DFT results

Q: What does LAK on r²SCAN geometries give for an O atom (bonded to 3 Zn; 3.91 Å from the defect) at interstitial H (charge -1; as a hydroxyl; nearest metals Zn at 2.4 Å, Zn at 2.4 Å, Zn at 2.4 Å, Ga at 2.9 Å and Zn at 2.9 Å) in amorphous Ga-Zn oxide (Ga:Zn = 1:5) (remark: such values missed their lab check; a learned potential made the glass; metals trap two of the electrons, and in HSE06 such forms are almost never as stable as charge +1)?
A: The ¹⁷O quadrupolar coupling constant C_Q is 5.47 MHz.

Task: estimate the HSE06 on r²SCAN geometries result for an O atom (bonded to 1 In and 2 Zn; to 2 In and 2 Zn without the defect; 3.08 Å from the defect) at an O vacancy (charge +2; the missing O was bonded to 3 In and 1 Zn; nearest metals In at 2.4 Å, In at 2.6 Å, Zn at 2.8 Å, In at 3.2 Å and Zn at 3.3 Å) in low-density amorphous InGaZnO₄ (5.24 g/cm³) (remark: such values missed their lab check; a learned potential made the glass; includes a lasting rearrangement of the glass).
Answer: ¹⁷O quadrupolar coupling constant C_Q 5.05 MHz

Q: What does HSE06 on r²SCAN geometries give for an O atom (bonded to 2 In and 2 Zn; 3.37 Å from the defect) at interstitial H (charge -1; as H on metal; nearest metals Zn at 1.7 Å, In at 1.8 Å, In at 3.1 Å, Zn at 3.1 Å and In at 3.3 Å) in amorphous ternary oxide containing indium and zinc in a mole ratio of 1 to 1 (remark: such values missed their lab check; a learned potential made the glass; usually not the lowest form at this charge; includes a lasting rearrangement of the glass; the sign means little, as η is near 1)?
A: The ¹⁷O quadrupolar coupling constant C_Q is 3.35 MHz.

Task: estimate the r²SCAN with semicore states result for an O atom (bonded to 4 In at 2.09 to 2.40 Å) in amorphous In-Ga-Zn-O (In:Ga:Zn = 3:1:1) (defect-free, melt-quenched sample 4) (remark: such values missed their lab check; a learned potential made the glass).
Answer: ¹⁷O quadrupolar coupling constant C_Q 2.57 MHz